Computed values

WSi2 [I4/mmm], Os on Si's site, rich limits set by the pure elements or spontaneous vacancies, ignoring other compounds | r²SCAN (remark: not checked against measurements; may not be converged with the cell's size) | solution energy (W-rich, Os from bulk Os): 3.35 eV | solution energy (Si-rich, Os from bulk Os): 3.82 eV
amorphous Ta40W35Si25 with one added Ga atom, relaxation started from the biggest holes in the network, averaged over sites | PBEsol on r2SCAN geometries (remark: not checked against measurements; a learned potential made the glass; an estimate, as the glass settled further at some sites; the glass settled further at some sites) | solution energy (against bulk Ga): 0.57 eV
TaC [Fm-3m, #225], sulfur interstitial defect, most stable site: S substituting for C with the C atom pushed out, S with 1 C and 6 Ta neighbours, C atoms relaxed off their lattice sites, H2S as S source, H2 released | PBEsol on rescaled r2SCAN geometries (remark: not checked against measurements; the small cell strains the interstitial, raising its energy) | solution energy (without zero-point energy): 7.20 eV | solution energy (with zero-point energy from r2SCAN): 7.14 eV
AlSc [Pm-3m, #221], hafnium substituting for scandium | r²SCAN (remark: not checked against measurements) | solution energy (against bulk Hf and bulk Sc): 0.50 eV
RhSi [Pnma, #62], tantalum substituting for rhodium, chemical potentials bounded by the elemental phases or spontaneous vacancy formation, competing compounds not considered | optB86b-vdW on r2SCAN geometries (remark: not checked against measurements; may not be converged with the cell's size) | solution energy (Rh-rich, Ta from bulk Ta): 1.90 eV | solution energy (Si-rich, Ta from bulk Ta): 0.33 eV
amorphous SiO2 of ordinary density, built by bond switching, one HCl molecule, at one cell's lowest site, centred 2.74 Å from the nearest atom of the undisturbed glass, closest contact H to O 1.74 Å | PBE0-D3(BJ) on r2SCAN+rVV10 geometries (remark: not checked against measurements; the glass is a bond-switching model) | solution energy (from the free gas, negative if bound): -0.35 eV
WN [Pm-3m, #221], S bound to the N vacancy, S neighbouring 4 W and 8 N, vacancy creation included, S from H2S precursor giving off H2, N removed to its elemental phase | r2SCAN+rVV10 on rescaled r2SCAN geometries (remark: not checked against measurements) | solution energy (without zero-point energy): 2.74 eV | solution energy (with zero-point energy from r2SCAN): 2.68 eV
NbN [P-6m2, #187], cadmium substituting for niobium | RPBE on r2SCAN geometries (remark: not checked against measurements; a structure wasn't relaxed in its final electronic state) | solution energy (against bulk Cd and bulk Nb): 5.07 eV
IrO2 [P4_2/mnm, #136], indium interstitial defect | PBEsol on r2SCAN geometries (remark: not checked against measurements) | solution energy (against bulk In): 4.73 eV
HfC [Fm-3m, #225], rhenium substituting for hafnium, chemical potentials bounded by the elemental phases or spontaneous vacancy formation, competing compounds not considered | r²SCAN (remark: not checked against measurements) | solution energy (Hf-rich, Re from bulk Re): 2.53 eV | solution energy (C-rich, Re from bulk Re): 1.08 eV
Mo3Si [Pm-3n, #223], hafnium substituting for molybdenum, chemical potentials bounded by the elemental phases or spontaneous vacancy formation, competing compounds not considered | r²SCAN (remark: not checked against measurements) | solution energy (Mo-rich, Hf from bulk Hf): -0.13 eV | solution energy (Si-rich, Hf from bulk Hf): -0.57 eV
extra Be atom in OSG (SiCOH) in which one quarter of the bridges are CH2, defect charge 0, energetically preferred site of each cell, arithmetic mean over cells | PBEsol on r2SCAN geometries (remark: not checked against measurements; the glass is a bond-switching model) | solution energy (against bulk Be): 1.00 eV | solution energy (against a free Be atom): -2.98 eV
W2C [P-31m, #162], iridium interstitial defect | PBEsol on r2SCAN geometries (remark: not checked against measurements) | solution energy (against bulk Ir): 4.92 eV
ZrB2 [P6/mmm, #191], antimony substituting for zirconium | optB86b-vdW on r2SCAN geometries (remark: not checked against measurements; may not be converged with the cell's size) | solution energy (against bulk Sb and bulk Zr): 7.40 eV
TiSi2 [Cmcm, #63], C bound to the Si vacancy, energetically favoured Si site, C bonded to 2 Si and 2 Ti, formation of the vacancy counted, C from diamond, displaced Si to its elemental reservoir | PBEsol on rescaled r2SCAN geometries (remark: not checked against measurements) | solution energy (without zero-point energy): 2.24 eV
TaN [P-62m], Zn on N's site | PBEsol on r2SCAN geometries (remark: not checked against measurements; may not be converged with the cell's size) | solution energy (against bulk Zn and N2): 8.03 eV